[r2SCAN] CoNi3Si8 (Pm-3m): superconducting temperature at other mu star (0.10) = 0.00 K, superconducting temperature at other mu star (0.16) = 0.00 K
[r2SCAN] Cu3PSe4 (I-42m): highest mode slope = 6.3 cm-1/GPa, highest mode Gruneisen parameter = 1.28, least Gruneisen parameter of modes from 50 cm-1 = -1.5, bulk modulus = 72 GPa